Calculated properties

With HISS, we obtain for amorphous indium zinc oxide (5:1 In:Zn) with one O replaced by Cl (O site with O–In bonds of 2.04, 2.07 and 2.11 Å before defect formation, εF at the CBM, μ = ½E(Cl₂) and ½E(O₂)) (remark: a learned potential made the glass; not checked against measurements; one site in one model) an energy of formation for charge state +1 of 1.56 eV and an energy of formation for charge state -1 of 4.59 eV.

With scalar-relativistic MP2, we obtain for an isolated pair of neutral Na and Co atoms (lowest electronic state found, classical scattering by the repulsive part of the potential, by centre-of-mass energy) (remark: not checked against measurements; less sure, as one determinant describes the pair poorly) a cross section for momentum transfer at an energy of 3000 eV of 0.331 Å².

With harmonic transition-state theory on RPBE//rev-vdW-DF2, we obtain for the reaction Al(CH3CH(CH2)CH3)2* + IrCl(CO)3* → Al(CH3CH(CH2)CH3)2Cl* + Ir(CO)3* on Al/Ir-terminated IrAl(110) (remark: an adsorbate has partly split; only an estimate, as no saddle converged) a log10(k_rev/s⁻¹) at 300 °C, per site at unit coverages of 5.4.

Calculations on the reaction SiClOCH(CH3)2* → SiOCH(CH3)2* + Cl* on Si-terminated C54-TiSi2(111) with harmonic transition-state theory on optB88-vdW//rev-vdW-DF2 (remark: the same calculation in rev-vdW-DF2 missed its lab check on barriers) yield a log10 of the forward rate constant in s⁻¹ at 200 °C of 5.7, a log10 of the forward rate constant in s⁻¹ at 300 °C of 6.9, a log10 of the forward rate constant in s⁻¹ at 400 °C of 7.7 and a log10(k_rev/s⁻¹) at 300 °C, per site at unit coverages of 10.3.